Calculated properties

Compound; Space group; Functional; Result; measured
α-PbO2-type SnO2; -; r2SCAN+rVV10; "density 7.09 g/cc; energy relative to the most stable decomposition products 13 meV per atom; atomization energy per atom 4.99 eV/atom"; "SnO2 (tetragonal, P42/mnm): cohesive energy 1370 kJ/mol (atomization energy at 0 K); SnO2 (tetragonal, hexagonal or orthorhombic): density 6.95 g/cm³"
Ca2UO5 (calcium uranium oxide); C2/c; DD-RSH-CAM with spin-orbit coupling; calculated VBM–CBM gap 5.8 eV; -